First-principles data

amorphous TiO2 surface with an OH density of 4.1 nm⁻², reaction C2H5O* + H2O → EtOH + OH* at a full inhibitor layer of ethanol (bound by EtOH + OH* → C2H5O* + H2O; 4.1 per nm²), in-plane cell area 1.46 nm² / rev-vdW-DF2//r²SCAN+rVV10 (remark: r2SCAN+rVV10 missed its lab check on layers' densities and losses; one patch of a glass that a learned potential made) / activation barrier (from the adsorbed state): 0.78 eV / transition-state energy (relative to the separated reactants): 0.07 eV / reaction energy (from the separated reactants to the adsorbed products): -0.21 eV / reaction energy (from the separated reactants to the separated products): 0.36 eV / desorption energy of the gaseous product: 0.58 eV